Calculated properties

GGA-PBEsol gives NiIrTa (#44) a D(E) averaged from about 0.2 eV below to about 0.2 eV above E$_{F}$ of 0.662 states/eV per atom, a ⟨v$_{F}$⟩ of 3.117 10⁵ m/s, a G$_{Hill}$ of 87.96 GPa, a VRH-averaged elastic modulus E of 238.3 GPa, a ħω_p (directional average) of 3.915 eV and a product of resistivity and electron mean free path, averaged over directions of 13.52 10⁻¹⁶ Ω m².

HSE06 predicts that Sc2PtPd (P4/mmm) has a D(E) averaged from about 0.2 eV below to about 0.2 eV above E$_{F}$ of 0.454 states/eV per atom, a ⟨v$_{F}$⟩ of 8.396 10⁵ m/s, a G$_{Hill}$ of 39.85 GPa, a VRH-averaged elastic modulus E of 108.5 GPa, a c$_{11}$ of 187.4 GPa and a c$_{12}$ of 98.34 GPa.

LDA predicts that ordered CdS$_{0.5}$Se$_{0.5}$ (#141) (-0.75% biaxial strain in the (001) plane) has a D(E) averaged from about 0.2 eV below to about 0.2 eV above E$_{F}$ of 0.279 states/eV per atom, a strain energy E$_{s}$ of 1.185 meV/atom and an average in-plane stress (tensile positive) of -1.248 GPa.

GGA-PBEsol gives Pt$_{2}$FeCr (#119) a D(E) averaged from about 0.2 eV below to about 0.2 eV above E$_{F}$ of 0.885 states/eV per atom, a ⟨v$_{F}$⟩ of 2.850 10⁵ m/s, a spin polarization near the Fermi level of -63.79 %, a G$_{Hill}$ of 112.1 GPa, a VRH-averaged elastic modulus E of 287.3 GPa and a c$_{11}$ of 319.4 GPa.

HSE06 predicts that GaAu$_{2}$Mn (#225) (+2.4% uniaxial strain along [110]) has a D(E) averaged from about 0.2 eV below to about 0.2 eV above E$_{F}$ of 0.278 states/eV per atom, a spin polarization near the Fermi level of -15.48 % and a largest atomic spin magnetic moment of 4.498 μ_B.

mBEEF gives NaRhF6 (R-3) a D(E) averaged from about 0.2 eV below to about 0.2 eV above E$_{F}$ of 0.656 states/eV per atom, a spin polarization near the Fermi level of -100 % and a largest atomic spin magnetic moment of 1.209 μ_B.

r2SCAN+rVV10 predicts that Mn$_{3}$VGe$_{2}$C$_{2}$ (#156) has a D(E) averaged from about 0.2 eV below to about 0.2 eV above E$_{F}$ of 0.302 states/eV per atom, a spin polarization near the Fermi level of -50.20 % and a largest atomic spin magnetic moment of 2.348 μ_B.

r2SCAN+rVV10 gives L12 Rh$_{3}$Nb (+1.5% biaxial strain in the (110) plane) a D(E) averaged from about 0.2 eV below to about 0.2 eV above E$_{F}$ of 0.541 states/eV per atom and a ⟨v$_{F}$⟩ of 5.350 10⁵ m/s.